Computed values

Q: What does PBE give for the (11-20) surface of ScInN2 (P3m1) (7.1 Å film)?
A: The electron affinity (EA) is 3.22 eV.

Task: estimate the r2SCAN result for neutral interstitial C in Hf2ZrC3 (hafnium zirconium carbide) (P-3m1, no. 164) (24-atom cell).
Answer: density of states within about 0.4 eV of the Fermi energy 0.149 states/eV per atom

Task: estimate the PBEsol result for a neutral P-site vacancy (next to 3 Al and 1 In) in InAl2P2As (P3m1, no. 156) (24-atom cell, from the pure elements).
Answer: E_form 3.40 eV

Q: What does r2SCAN give for Zr replacing Ti (site 2 of 2) in Ti2NbVO8 (titanium niobium vanadium oxide) (P1, no. 1) (1 in 6)?
A: The largest atomic spin magnetic moment is 1.296 μ_B.

Q: What does r2SCAN give for a neutral O-site vacancy (site 1 of 2) in Y3ScO6 (yttrium scandium oxide) (R3, no. 146) (30-atom cell)?
A: The average displacement of first-nearest-neighbor atoms away from the defect site is 0.058 Å and the largest host-atom relaxation distance is 0.100 Å.

Task: estimate the PBEsol result for rutile vanadium dioxide(100) surface (6.8 Å film).
Answer: work function φ 5.68 eV
Experiment gives VO2 (P21/c) a work function of 4.81 eV.

Task: estimate the r2SCAN result for LiBiO3 (lithium bismuthate) (R-3c, no. 167).
Answer: formation energy from the elements -1.31 eV per atom

Q: What does r2SCAN give for Ta substituting for W in a sheet of Cu2WP2Cl2 (1 in 4)?
A: The substitution energy is -1.15 eV.

Q: What does r2SCAN give for neutral Sn on the Si site (next to 2 C) in SnSi3CGe3 (Pmm2, no. 25) (32-atom cell)?
A: The largest host-atom relaxation distance is 0.299 Å.

Q: What does PBEsol give for ordered Ta0.25Nb0.75(110) surface (Fm-3m, no. 225) (6.9 Å film)?
A: The average nearest-neighbor distance is 2.784 Å, the height difference between the highest and lowest nuclei in the film is 4.541 Å and the closest atom–atom distance is 2.765 Å.

Q: What does LDA give for a neutral Al-site vacancy in ordered Ga0.75Al0.25N (Cmm2, no. 35) (under +1% of biaxial strain in the (110) plane, 32-atom cell)?
A: The M_tot per cell is 3 μ_B and the largest atomic spin magnetic moment is 0.436 μ_B.

Task: estimate the HSE06+D3(BJ) result for Cd4ZnS3Se2 (Imm2, no. 44).
Answer: calculated smallest direct gap 1.824 eV